{"formula": "B_Si substitutional defect at the (103) symmetric [010]-tilt grain boundary in C11b MoSi2", "case": "areal solute density 1/0.99 nm⁻²", "xc": "RPBE", "remark": "not checked against measurements", "min E_seg vs. substitutional solute in bulk MoSi2 (E_seg < 0: segregation favored) [eV]": -0.37}